First-principles data

* Al2TaZr2 in P4/mbm: DFT (r2SCAN) enthalpy of formation -0.33 eV atom⁻¹
* C12H20AuF6N4Sb in P-1: r2SCAN+rVV10 density of states effective mass for electrons 5.1 m0, NC (300 K) 2.9e+20 cm⁻³, energy offset of the second conduction band from the first 0.78 eV, hole effective mass 4.3 m0, density of states effective mass of holes 6.7 m0, effective density of states at the valence band edge at 300 K 4.3e+20 cm⁻³
* La2NiO6Rh in P21/c: r2SCAN+U hole effective mass at 11° from the a* axis 12 m0, m*h,b 21 m0, hole effective mass mh* at 11° from [001] 36 m0
* CaMg3Ga in P21/m: DFT (r2SCAN) reflectance at 450 nm 70 %, reflectance at 550 nm 68 %, reflectance at 633 nm 66 %, reflectance at 650 nm 64 %
* ordered Ba0.5Sr0.5Zn in P4/mmm: DFT (r2SCAN) enthalpy of formation -0.16 eV atom⁻¹
* Al3Ge4Pr2 in Cmce: DFT (r2SCAN) (remark: 4f levels left out) calculated E_gap 0.00 eV
* Dy3GaNiSe7 in P63: DFT (r2SCAN) (remark: 4f levels left out) E_above_hull 26 meV per atom, density ρ 6.98 g/cm3, non-4f contribution to the total magnetic moment 0.00 μB per formula unit
* ordered Cs2.5Rb0.5Bi in P-6m2: r2SCAN+rVV10 enthalpy of formation -0.51 eV atom⁻¹
* Ir3MgNb2Sb3 in Cc: DFT (r2SCAN) band gap pressure coefficient -0.4 meV/GPa, calculated volume deformation potential of the band gap aV 0.07 eV, calculated dE_g^dir/d ln V -0.17 eV, bulk modulus −V(∂P/∂V) 163 GPa
* C26H36N4O8Zn in P-1: r2SCAN+rVV10 elastic tensor component C44 7.0 GPa, elastic tensor component C55 9.3 GPa, elastic tensor component C66 5.7 GPa, elastic tensor component C14 -1.6 GPa, elastic tensor component C15 -3.2 GPa, elastic tensor component C16 0.4 GPa
* cubic barium plumbate in Pm-3m: DFT (r2SCAN) Ba 5d contribution to N(EF) in states per eV per Ba atom 0.001, Pb 6s contribution to N(EF) in states per eV per Pb atom 0.009, Pb 6p contribution to N(EF) in states per eV per Pb atom 0.002, O 2p contribution to N(EF) in states per eV per O atom 0.15
* HoPr2Rb3Te6 in C2/m: r2SCAN+rVV10 average Bader charge of Rb 0.78 e, average Bader charge of Pr 1.79 e, average Bader charge of Ho 1.81 e, average Bader charge of Te -1.29 e